Computed values

| Crystal | Method | Remark | d<sub>min</sub>(adatom–Ti) at the lowest-energy adsorption site [Å] | z<sub>ad</sub> − z<sub>top</sub>(clean) at the lowest-energy site [Å] | Absolute Hirshfeld spin moment of the adatom at its most stable site [μ_B] |
|---|---|---|---|---|---|
| single sulfur atom on the (0001) face of titanium | PBEsol | the program warned about an electronic state | 2.35 | 1.52 | 0.01 |